Computed values

Within HSE, YTi3 in Cmcm is found to have a calculated band-gap energy of 0.00 eV.
Within BLYP, tetragonal tristrontium aluminate in I4/mmm, No. 139 (6 GPa) is found to have a calculated band-gap energy of 2.27 eV. In the lab, Sr3Al2O6 (Pa-3) at ambient pressure shows a band gap of 6.3 eV.
LaYO3 in P-3m1 (2 + 2 superlattice) was studied in r²SCAN, where its calculated band-gap energy equals 4.43 eV.
Within HSE, tetragonal Ga$_4$MnRe$_3$Si$_4$ in I4mm, No. 107 (+1.5% uniaxial deformation along [110]) is found to have a calculated band-gap energy of 0.79 eV.